HSE06 on r²SCAN geometries run on In-Ga-Zn oxide (amorphous, 1:1:2 metal atomic ratio), Zn atom (bonded to 4 O; 3.76 Å from the defect) at interstitial H (charge -1; as a hydroxyl; nearest metals Ga at 2.5 Å, In at 2.7 Å, Ga at 2.8 Å, In at 3.0 Å and Zn at 3.1 Å) (remark: such values missed their lab check; a learned potential made the glass; the structure isn't a minimum in HSE06; metals trap two of the electrons, and in HSE06 such forms are almost never as stable as charge +1; includes a lasting rearrangement of the glass) finished: electric quadrupole interaction constant C_Q(⁶⁷Zn) = 17.9 MHz
DFT (LDA) run on polar o-HfO2 with 12.5% of the cations replaced by Ce, (111) film at +2% biaxial strain, one quasi-random Hf28Ce4O64 cell, single domain, axis 1 the long one and 3 along the polarization as counted from fluorite (remark: not checked against measurements) finished: piezoelectric stress constant e33 = -1.38 C/m², piezoelectric stress constant e31 = -1.68 C/m², piezoelectric stress constant e32 = -1.30 C/m², piezoelectric stress constant e15 = -0.22 C/m², piezoelectric stress constant e24 = 0.72 C/m²
HSE06 on r²SCAN+rVV10 geometries run on polar orthorhombic (Pca21) ZrO2 with Y on 12.5% of the cation sites and Ta on 12.5% of the cation sites, stress-free, one quasi-random Zr24Y4Ta4O64 cell (remark: not checked against measurements) finished: calculated E_gap (counting any defect levels) = 5.19 eV
RPBE//r²SCAN+rVV10 run on initially bare Al(111), after adsorbing 10.9 F per nm², reaction HF(g) → F(surface) + 1/2 H2(g), 0.83 nm² cell (remark: r2SCAN+rVV10 missed its lab check; a rebuilt layer, which a real surface needn't reach) finished: mean energy of reaction for building up this coverage from zero = -1.39 eV
DFT (r2SCAN) run on In-Ga-Zn oxide (amorphous, 5:1:6 metal atomic ratio), 9 O atoms (those within 4 Å of the defect) at an O vacancy (charge +2; the missing O was bonded to 1 In, 1 Ga and 1 Zn; nearest metals Zn at 2.4 Å, Ga at 2.7 Å, In at 2.8 Å, Zn at 3.2 Å and Zn at 3.3 Å) (remark: not checked against measurements; a learned potential made the glass; without the cell's charged background, about 0.2 eV higher per unit of positive charge) finished: mean initial-state O 1s core-level shift (CLS) in binding energy vs. the same atoms without the defect = -0.19 eV
DFT (r2SCAN) run on excess Na atom in non-crystalline LaAlO3, Fermi level at mid-gap (remark: not checked against measurements; a learned potential made the glass) finished: preferred charge state = 1 e
ωB97M-V//ωB97X-D3(BJ) run on gas-phase dissociative electron attachment e⁻ + ZnMe2(PH3) → ZnMe(PH3)⁻ (as loosely held pieces) + CH3 (remark: not checked against measurements) finished: thermodynamic threshold (T = 0 K) = 2.29 eV
transition-state theory on ωB97M-V//r²SCAN+rVV10 run on Cl-terminated Si(100)-(2×1), one Cl per surface dimer atom, BCl3 adsorbed, 1.18 nm² cell, gas at 10 Pa (remark: not checked against measurements) finished: log10 of the equilibrium fractional coverage by the intact molecule at 250 °C, ignoring reactions = -9.3